First-principles data

formula, symmetry, theory, remark, top zone-centre optical mode [1/cm]
CuAlCl4, I-4, DFT-LDA, without LO-TO splitting, 475